Simulation summary

Calculations on the etch step (*Si)3SiBr + H2O(g) → (*Si)3Si(OH) + HBr(g) (H2O replacing Br) on Si(111), with one Br on each top Si atom (1.15 nm² cell) with HSE06-D3(BJ)//r²SCAN+rVV10 (remark: its k-points omit Γ, so the gap may be too wide) yield a calculated HOMO–LUMO gap of the thin slab before the step, including surface states of 1.71 eV, an energy of the highest occupied state of the initial slab, referenced to vacuum of -6.01 eV, an energy of the lowest unoccupied state of the initial slab, referenced to vacuum of -4.29 eV, a calculated thin-slab energy gap at the reaction saddle point, taking surface states into account of 1.70 eV, a calculated gap between the highest occupied and lowest unoccupied levels of the thin slab, surface states included, after the step and loss of any gaseous product of 1.72 eV and a highest occupied orbital energy ε_HOMO of the slab relative to E_vac (post-step, any volatile product removed) of -5.98 eV.

With r²SCAN+rVV10, we obtain for the etch step *Mg + *OH + HF(g) → *Mg-F + H2O(g) (HF turning OH into H2O) on hydroxylated MgO(111) surface carrying 13.1 bridging OH groups per nm² (0.91 nm² slab model) (remark: the saddle may be that of another motion) a calculated thin-slab energy gap at the reaction saddle point, taking surface states into account of 3.26 eV.

With HSE06-D3(BJ)//r²SCAN+rVV10, we obtain for the reaction Zn (adatom) + Ga (top layer) → Zn (top layer) + Ga (adatom) (incorporation of an adatom) on clean (110) surface of GaP (lateral cell size 1.25 nm²) (remark: its k-points omit Γ, so the gap may be too wide) a calculated gap of the thin slab with its surface states (with Zn as an adatom) of 2.06 eV, a highest occupied level of the slab (with Zn as an adatom, relative to vacuum) of -5.53 eV, a lowest unoccupied level of the slab (with Zn as an adatom, relative to vacuum) of -3.46 eV, a calculated gap of the thin slab with its surface states (with Zn in the top layer, and the Ga atom that it displaced as an adatom nearby) of 2.24 eV, a highest occupied level of the slab (with Zn in the top layer, and the Ga atom that it displaced as an adatom nearby, relative to vacuum) of -5.68 eV and a lowest unoccupied level of the slab (with Zn in the top layer, and the Ga atom that it displaced as an adatom nearby, relative to vacuum) of -3.44 eV.

Calculations on the reaction O-H* + O-Sn(NMe2)3* → (O)2Sn(NMe2)2* + HNMe2 (later ligand exchange; following O-H* + Sn(NMe2)4 → O-Sn(NMe2)3* + HNMe2; the grafted Sn is bonded to one O of the surface) on hydroxylated α-cristobalite SiO₂(101) (single silanols, 4.9 OH/nm²) (lateral cell size 1.63 nm²) with HSE06-D3(BJ)//r²SCAN+rVV10 (remark: the saddle covers only a later part of the step) yield a calculated E_LUMO − E_HOMO of the thin slab in the TS configuration (surface states counted) of 3.89 eV.

With HSE06-D3(BJ)//r²SCAN+rVV10, we obtain for the reaction N-SiH2(NHtBu)* + H → N-SiH2* + tBuNH2 (ligand's removal by a hydrogen atom; following N-H* + SiH2(NHtBu)2 → N-SiH2(NHtBu)* + tBuNH2; the grafted Si is bonded to one NH of the surface) on β-phase Si₃N₄(0001) at coverages of 6.0 NH₂ nm⁻² and 6.0 NH nm⁻² (lateral cell size 1.50 nm²) a calculated HOMO–LUMO gap of the thin slab before reaction (including surface states) of 4.18 eV, an energy of the slab's highest occupied state with respect to vacuum prior to reaction of -4.97 eV and an E_LUMO of the slab vs. vacuum (before the step) of -0.79 eV.

With HSE06-D3(BJ)//r²SCAN+rVV10, we obtain for the etch step *Ga + *NH + HF(g) + HF(g) → *Ga-F + *NH-H + HF(g) (HF splitting its H-F bond over Ga and NH, with a second HF as the proton's relay) on GaN(10-10), with one NH2 on each top Ga and one H on each top N (0.99 nm² cell) (remark: other bonds change too; the saddle covers only a later part of the step; the saddle may be that of another motion) a calculated thin-slab energy gap at the reaction saddle point, taking surface states into account of 3.59 eV.

Calculations on the etch step Cl2(g) → Cl (on a further Ge) + Cl (on a further Ge), with the surface's Ge-Ge and Ge-Ge parted, and Ge-H formed (the first reaction of Cl2 near the Ge-Ge back bond of (*Ge)2GeCl2; once the site has reacted with 1 HCl) on Ge(111), with one H on each top Ge atom (1.25 nm² cell) with r²SCAN+rVV10 (remark: its k-points omit Γ, so the gap may be too wide) yield a calculated HOMO–LUMO gap of the thin slab before the step, including surface states of 1.52 eV, a calculated thin-slab energy gap at the reaction saddle point, taking surface states into account of 0.24 eV and a calculated band gap of the thin slab with adsorbed products, including surface states of 0.82 eV.

With HSE06-D3(BJ)//r²SCAN+rVV10, we obtain for the reaction O-H* + O-BCl2* → (O)2BCl* + HCl (later ligand exchange; following O-H* + BCl3 → O-BCl2* + HCl; the grafted B is bonded to two O of the surface) on hydroxylated monoclinic HfO₂(001) surface bearing 7.6 bridging OH per nm² (lateral cell size 1.06 nm²) (remark: the saddle covers only part of the step) a calculated E_LUMO − E_HOMO of the thin slab in the TS configuration (surface states counted) of 5.32 eV.

With HSE06-D3(BJ)//r²SCAN+rVV10, we obtain for the etch step *Cu + *OH + HBr(g) → *Cu-Br + H2O(g) (HBr turning OH into H2O; once the site has reacted with 1 HBr) on unpassivated Cu₂O(111) surface (1.24 nm² slab model) (remark: the surface is metastable, as it has a lower form) a calculated HOMO–LUMO gap of the thin slab before the step, including surface states of 1.93 eV, an energy of the highest occupied state of the initial slab, referenced to vacuum of -5.87 eV, an energy of the lowest unoccupied state of the initial slab, referenced to vacuum of -3.94 eV, a calculated gap between the highest occupied and lowest unoccupied levels of the thin slab, surface states included, after the step and loss of any gaseous product of 0.98 eV, a highest occupied orbital energy ε_HOMO of the slab relative to E_vac (post-step, any volatile product removed) of -5.93 eV and a bottom of the slab's unoccupied states relative to vacuum at the end of the step, with any evolved gas removed of -4.95 eV.

Calculations on the reaction AlCH3(g) → AlCH3* (adsorption of a growth species) on H-covered AlN(0001̄) (3/4-monolayer H on the top-layer atoms, 1.00 nm² in-plane cell) with HSE06-D3(BJ)//r²SCAN+rVV10 (remark: includes a rearrangement of the surface; its k-points omit Γ, so the gap may be too wide) yield a calculated E_g (slab + adsorbed molecule) of 2.24 eV, a top of the occupied states of the slab with the molecule adsorbed, relative to vacuum of -4.11 eV and a slab LUMO energy with the molecule adsorbed, vacuum-referenced of -1.87 eV.

Calculations on the reaction Ta(NMe2)5 → Ta(NMe2)4* + NMe2* (dissociative adsorption) on bare α-Al2O3(0001) (lateral cell size 1.37 nm²) with r²SCAN+rVV10 yield a calculated HOMO–LUMO gap of the thin slab before reaction (including surface states) of 5.36 eV and a calculated thin-slab band gap including surface states with the products adsorbed of 0.75 eV.

With HSE06-D3(BJ)//r²SCAN+rVV10, we obtain for the etch step Br2(g) → Br (on 1 Ge) + Br (on 1 O) (Br2 breaking its Br-Br bond) on bare rutile GeO₂(110) slab (1.07 nm² slab model) (remark: may be too low, as electrons may enter the slab's coarsely sampled conduction band; sensitive to the slab's thickness) a calculated thin-slab energy gap at the reaction saddle point, taking surface states into account of 1.64 eV.